| formula | space group | system | theory | V/N [A^3/atom] |
|---|---|---|---|---|
| C₈H₁₀Se₄ | P2₁, monoclinic | - | r2SCAN+D3(BJ)-ATM | 12.6 |
| Hg3Be2Se3Te2 | R3m | at 4 GPa | SevenNet-l3i5 (machine-learned potential) | 21.9 |